freestanding (-111)-oriented monoclinic Hf0.5Zr0.5O2 (P21/c) thin film with a thickness of 5 cation layers, interleaved Hf and Zr planes, top and bottom surfaces each with 4 HF adsorbed per 44 Å² cell
functional: r2SCAN+rVV10
remark: the same calculation in HSE06 missed its lab check; sensitive to the arrangement of H; the k-mesh can miss a band edge
ionisation energy from the bulk band edge (face with the higher vacuum level): 6.79 eV
depth of the bulk valence band maximum below the lower of the two surface vacuum levels: 6.68 eV

a free-standing (010) film of 6 cation layers cut from monoclinic (P21/c) ZrO2, with 2 × (O replaced by NH) on each face per 27 Å² cell
functional: r2SCAN+rVV10
remark: not checked against measurements; sensitive to the arrangement of H; the k-mesh can miss a band edge
mean ionization potential (IP) of the top and bottom surfaces: 5.95 eV
electron affinity averaged over both surfaces: 2.01 eV
theoretical band gap (counting any surface states): 3.9 eV

freestanding HfO2 membrane with (110) faces and 7 cation layers, derived from the cubic Fm-3m polymorph, clean surface, symmetry-constrained
functional: HSE06 on r2SCAN+rVV10 geometries
remark: this method missed its lab check; keeps its phase only while its symmetry is held; the k-mesh can miss a band edge
E_vac − E_VBM(bulk) averaged over both surfaces: 6.22 eV